When SiTe2 [R3] is calculated with r2SCAN+rVV10, the net magnetization is 0.00 μ_B/atom. When Ba12Zn11PdZr2S28 [Fmm2] is calculated with HSEsol, the E_form is -1.66 eV/atom. When Sb5Te [C2/m] is calculated with r2SCAN+D4, the E_form is 0.02 eV/atom. When a neutral N monovacancy in ordered Zr₀.₂₅Ti₀.₇₅N [Pm3̄m] (N-rich chemical potentials) is calculated with r2SCAN meta-GGA, the formation energy is 2.80 eV. We ran HSE06 hybrid DFT on CsRbBeSiTe4 [C2] and found that its calculated E_gap is 2.12 eV. We ran r2SCAN meta-GGA on YAl3N4 [Pmc21] and found that its E_form is -1.58 eV/atom. We ran r2SCAN meta-GGA on Ni8Cu3Ga4Ge2Si2 [Amm2] and found that its net magnetization is 0.00 μ_B/atom. We ran r2SCAN+rVV10 on Bi₁₅TcO₈Se₁₆ [P4mm] (remark: the magnetic order is undecided) and found that its largest local moment is 2.19 μ_B and its magnetisation μ_0M is 0.05 T. When Ti₁₆Ru₁₅Sb [Fm3̄m] is calculated with DFT (PBEsol), the volume is 14.4 Å3/atom. We ran r2SCAN meta-GGA on Ti₄₇VBeGe₄₇ [Pm] and found that its E_form is -0.61 eV/atom. We ran r2SCAN meta-GGA on the (010) CaAcGe₃ surface [Cmcm] and found that its surface energy per unit area is 0.51 J/m^2. We ran r2SCAN meta-GGA on the (010) surface of CsCu2VTe4 [Ama2] and found that its surface energy per unit area is 0.12 J/m^2. When the (001) RhCu₁₂Ga₃ surface [P4/mmm] is calculated with RPBE, the E_ads(H) from RPBE is 0.16 eV, the RPBE-calculated adsorption energy E_ads for CH₃ is 0.61 eV and the relative adsorption energy E_ad(H) − E_ad(CH₃) at the RPBE level is -0.46 eV. When Y₂₃Fe₈SbO₄₈ [P1] is calculated with r2SCAN+U, the E_form is -3.31 eV/atom. We ran r2SCAN+rVV10 on Ca₇PbSe₆S₂ [P4/mmm] and found that its calculated E_gap is 1.92 eV. When ZnAl₂SiN₄ [Pmn2₁] is calculated with r2SCAN meta-GGA, the E_form is -1.30 eV/atom. When Mn5Si3C [P63/mcm] is calculated with r2SCAN, with faces that a learned potential relaxed and DFT didn't, the E_form of a 5 nm particle from MLFF-relaxed slabs not re-relaxed in DFT is -0.066 eV/atom. When SrLa₂Y₂Al₂SiO₁₂ [I4₁/acd] is calculated with r2SCAN+U ΔSCF, scaled to measurement, the est. first 4f-to-5d transition energy of Ce(III) in absorption is 2.55 eV. We ran r2SCAN meta-GGA on SrRu2O6 [P-31m] and found that its bulk modulus B is 104 GPa. We ran r2SCAN+rVV10 on the (331) surface of half-Heusler ScNiSb [F-43m] (no spin) (remark: may be polar) and found that its surface energy per unit area is 1.90 J/m^2. We ran r2SCAN meta-GGA on BaZnAl₄Si₂ [P4/mmm] and found that its E_form is -0.20 eV/atom. When YBiO₄ [P2/c] is calculated with r2SCAN meta-GGA, the E_form is -2.21 eV/atom. We ran HSE06 hybrid DFT on V2W10O33 [P-1] (remark: the magnetic order is undecided) and found that its largest local moment is 0.63 μ_B, its magnetisation μ_0M is 0.00 T and its E(lowest non-FM order) − E(FM) is -46 meV per magnetic atom. When ZnInSbTe [Pmn21] is calculated with HSE06 hybrid DFT, the calculated direct gap E_g^dir is 1.04 eV. When KAl11O17 [P63/mmc] is calculated with r2SCAN meta-GGA, the bulk modulus B is 168 GPa. We ran an estimate of Ce³⁺'s light (r2SCAN+U ΔSCF and a learned potential's force constants, scaled to measurement) on Sr₃Al₂Hf₂SiO₁₂ [I4₁/acd] and found that its estimated Ce³⁺ 5d→4f emission energy is 2.57 eV. When NiCu₅Al₄ [R3̄m] is calculated with r2SCAN meta-GGA, the net magnetization is 0.00 μ_B/atom. We ran r2SCAN meta-GGA on HfZr2C3 [P-3m1] and found that its E_form is -1.03 eV/atom. When the (0001) TiW₇Si₁₃N₂₈ surface [R3] is calculated with r2SCAN meta-GGA, the surface energy per unit area is 0.04 J/m^2. When AgCuSiS3 [Cc] is calculated with HSE06 hybrid DFT, the E_form is -0.52 eV/atom. When B on Si's site in chalcopyrite MgSiP2 [I-42d] is calculated with the study of a defect (r2SCAN, against HSE06's band edges, with one trapped carrier's self-interaction removed), the ΔH_f of the defect at E_F = E_VBM + E_g/2 in its most favorable growth limit is 1.79 eV. When Zn2Mn3O8 [P4332] is calculated with HSE06 hybrid DFT (remark: the magnetic order is undecided), the largest local moment is 2.52 μ_B and the magnetisation μ_0M is 0.00 T.